Computed values

With r²SCAN, we obtain for Cu4Sc4Se7S (space group Imm2, no. 44) (remark: doubtful) an electron band mass of 1.19 m_e.
Calculations on Al6AsP5 (space group Cm, no. 8) with r²SCAN (remark: doubtful) yield an electron band mass of 0.32 m_e.
With rev-vdW-DF2, we obtain for Sb8Se5STe6 (space group Cm) (+3% uniaxial strain along [100], other dimensions held) an electron band mass of 0.15 m_e.
With GGA-PBEsol, we obtain for CsBrF2 (space group R-3m, no. 166) an electron band mass of 1.17 m_e.
With GGA-PBEsol, we obtain for Sr2AuO2I (space group R-3m, no. 166) an electron band mass of 0.59 m_e.
With v2-sregTM, we obtain for MgAuF5 (space group P-1, no. 2) (remark: doubtful) an electron band mass of 3.44 m_e.
With vdW-DF-cx, we obtain for CBr3F (space group Pnma) (at 6 GPa) (remark: doubtful) an electron band mass of 2.89 m_e.
With r2SCAN-L, we obtain for Pb2SnSSe2 (space group Imm2, no. 44) (remark: doubtful: the gap is so narrow that the bands may be inverted) an electron band mass of 0.12 m_e.
Calculations on GeHfO3 (space group R3m) with GGA-PBEsol yield an electron band mass of 0.62 m_e.
Calculations on C4H20B4Cl2N2O6 (space group P-1, no. 2) (pressurized to 3 GPa) with rVV10 (remark: doubtful) yield an electron band mass of 9.08 m_e.
Calculations on NaLaTi2O6 (space group P4/mmm, no. 123) with r²SCAN (remark: doubtful) yield an electron band mass of 0.66 m_e.
With r²SCAN, we obtain for LiIn5S4Se4 (space group P-42m, no. 111) an electron band mass of 0.19 m_e.